First-principles data

Q: What does r2SCAN+rVV10 give for lone calcium adatom on suspended monolayer graphene with a subnanometre one-ring pore (six C atoms removed) whose 6 edge atoms are each capped by one fluorine atom (at the relaxed adatom position) (remark: the spin state depends on the k-mesh)?
A: The Hirshfeld spin moment of Ca is 0.00 μB and the total magnetic moment is 0.0 μB.